Crystal  System  Functional  Remark  Result
amorphous indium zinc oxide with an atomic In:Zn ratio of 1:1  O atom (of a hydroxyl; neighbours In at 2.14 Å (which has 6 O), In at 2.19 Å (6 O), In at 2.39 Å (6 O); H at 0.989 Å; 0.99 Å from the defect) at an O vacancy holding two H (charge +2; as one H on metal and a hydroxyl; the missing O was bonded to 4 In; nearest metals In at 2.0 Å, In at 2.1 Å, In at 2.4 Å, In at 2.6 Å and In at 3.5 Å)  LAK ΔSCF on r2SCAN geometries  a learned potential made the glass; without the cell's charged background, about 0.2 eV higher per unit of positive charge  O 1s core-level shift (CLS) from the mean O binding energy in the pristine film 1.47 eV
monoclinic HfO$_2$  nitrogen-nitrogen pair (N$_{\mathrm{i}}$–N$_{\mathrm{i}}$), charge -2, on the O site with 3 Hf at 2.04 to 2.14 Å, atom: O with 4 Hf at 2.10 to 2.57 Å, 2 N at 2.31 to 2.65 Å and 3 O at 2.39 to 2.56 Å, part of the defect  r2SCAN ΔSCF  such values missed their lab check  O 1s core-level shift with respect to the site-averaged pristine bulk value -1.43 eV; initial-state O 1s binding-energy shift with respect to the O site average in the pristine crystal -1.08 eV; final-state contribution to the O 1s core-level shift relative to the average over O sites in the perfect crystal -0.35 eV
amorphous InGaZnO$_4$ quenched at 3 K/ps  O atom (neighbours Ga at 1.87 Å (which has 4 O), Zn at 1.97 Å (4 O), Zn at 2.00 Å (4 O), In at 2.20 Å (6 O)), defect-free, melt-quenched sample 7  LAK ΔSCF on r2SCAN geometries  not checked against measurements; a learned potential made the glass  O 1s core-level shift (CLS) from the mean O binding energy in the pristine film 0.31 eV
amorphous indium gallium oxide with an atomic In:Ga ratio of 1:5  O atom (of a hydroxyl; neighbours Ga at 1.91 Å (which has 4 O), Ga at 1.97 Å (5 O); H at 0.999 Å; 1.0 Å from the defect) at interstitial H (charge +1; as a hydroxyl; nearest metals Ga at 2.3 Å, Ga at 2.4 Å, Ga at 2.5 Å, In at 3.1 Å and In at 3.2 Å)  LAK ΔSCF on r2SCAN geometries  a learned potential made the glass; without the cell's charged background, about 0.2 eV higher per unit of positive charge  O 1s core-level shift (CLS) from the mean O binding energy in the pristine film 1.70 eV
amorphous indium gallium oxide with an atomic In:Ga ratio of 1:1  O atom (neighbours Ga at 1.86 Å (which has 5 O), In at 2.08 Å (5 O), In at 2.13 Å (6 O), In at 2.48 Å (6 O); 2.78 Å from the defect) at an O vacancy holding two H (charge 0; as two H on metals; the missing O was bonded to 1 In and 2 Ga; nearest metals Ga at 1.8 Å, In at 2.1 Å, Ga at 2.9 Å, Ga at 3.0 Å and Ga at 3.3 Å)  LAK ΔSCF on r2SCAN geometries  not checked against measurements; a learned potential made the glass; includes a lasting rearrangement of the glass  O 1s core-level shift (CLS) from the mean O binding energy in the pristine film -0.37 eV
amorphous indium gallium oxide with an atomic In:Ga ratio of 1:2  O atom (of a hydroxyl; neighbours Ga at 1.92 Å (which has 5 O), In at 2.27 Å (6 O); H at 0.978 Å; 0.98 Å from the defect) at interstitial H (charge -1; as a hydroxyl; nearest metals Ga at 2.3 Å, Ga at 2.6 Å, Ga at 2.7 Å, In at 2.8 Å and Ga at 3.1 Å)  HSE06 ΔSCF on r2SCAN geometries  a learned potential made the glass; metals trap two of the electrons, and in HSE06 such forms are almost never as stable as charge +1; includes a lasting rearrangement of the glass; without the cell's charged background, about 0.2 eV higher per unit of positive charge  O 1s core-level shift (CLS) from the mean O binding energy in the pristine film 0.55 eV
In-Ga-Zn oxide (amorphous, 2:1:1 metal atomic ratio)  O atom (neighbours Ga at 1.89 Å (which has 4 O), In at 2.14 Å (5 O), In at 2.15 Å (5 O); 2.33 Å from the defect) at an O vacancy holding one H (charge -1; as H on metal; the missing O was bonded to 1 In, 1 Ga and 1 Zn; nearest metals In at 2.2 Å, In at 2.6 Å, Ga at 3.3 Å, Zn at 3.6 Å and Ga at 3.8 Å)  HSE06 ΔSCF on r2SCAN geometries  not checked against measurements; a learned potential made the glass; it may ionize in a larger cell; metals trap two of the electrons, and in HSE06 such forms are almost never as stable as charge +1; includes a lasting rearrangement of the glass; without the cell's charged background, about 0.2 eV higher per unit of positive charge  O 1s core-level shift (CLS) from the mean O binding energy in the pristine film 0.28 eV
OH/H-terminated Si(100)-(2×1) (one of each per dimer, all OH on the same side of the dimer row)  O atom (in CH2O2; bonded to C, and to Si of the surface) of reacted HCOOH (inserted into a surface Si-Si bond), at a coverage of 0.85/nm²  r2SCAN ΔSCF on r2SCAN+rVV10 geometries  not checked against measurements; other products may be lower  chemical shift ΔE$_b$ of the oxygen 1s binding energy relative to oxygen bonded to carbon in HCOOH vapour -2.62 eV; initial-state term of ΔE$_B$(O 1s) relative to O attached to C in HCOOH gas 0.20 eV; electronic relaxation part of the oxygen 1s XPS shift, referenced to O attached to C in HCOOH vapour -2.82 eV